Calculations on Na2Cd3HfO6 (space group Fddd) with HSE06 hybrid DFT yield a net spin moment of 0.0 μB per atom.

Calculations on FeCo2 (space group P-3m1) with r2SCAN meta-GGA yield a net spin moment of 2.1 μB per atom.